Simulation summary

SnHgCu2Te3S (space group Cm) by HSE06 => calculated band gap 0.4 eV
MoBr3 (space group P63/mcm) by r2SCAN+U+rVV10 => calculated band gap 3.1 eV